[r2SCAN+U] NpK2Cs3F9 in P-3m1, #164: net spin moment = 0.20 μB/atom
[r2SCAN+rVV10] Bi2O2Se in C2/c, #15: O quadrupolar coupling magnitude = 3.60 MHz, O NQR frequency ν_NQR (highest line) = 1.06 MHz, Se-site Vzz = -8.06 ×10²¹ V/m², Se quadrupolar asymmetry parameter ηQ = 0.25
[r2SCAN] In2CuY in I4/mmm, #139: CIE 1976 lightness = 83, CIELAB a* = -1, CIE b* = 1, CIE 1976 a,b chroma = 2
[r2SCAN+SOC] RhFeMg in P4/nmm, #129: spin magnetization μ₀M = 0.92 T